Task: estimate the RPBE at r2SCAN's lattice result for the B_Si–Pt_Si pair in c-silicon (C3v-symmetric defect, net charge +1).
Answer: mean bond length d_B–Si from the defect B to its 3 nearest Si atoms (64-atom host supercell, 1×1×1 k-mesh) 2.080 Å